Formula  Method  Remark  Physisorption energy (negative if bound) [eV]
one H2O molecule on free-standing monolayer h-BN with a four-atom hole (one N and its three neighbours) whose 6 rim atoms each carry one H  HSE06-D3(BJ) on r2SCAN+rVV10 geometries  r2SCAN+rVV10 missed its lab check on the few such cases measured  -0.360